Simulation summary

tantalum aluminum carbide (Ta₃Al₃C₅) in P6₃/mmc, No. 194, at 15 GPa by DFT-PBEsol → cell parameter a 3.188 Å, c-axis lattice parameter 26.05 Å, ρ 9.906 g/cc, average nearest-neighbor distance 2.047 Å, smallest first-neighbour distance of carbon 1.841 Å, distance from C to its farthest first-shell neighbor 2.215 Å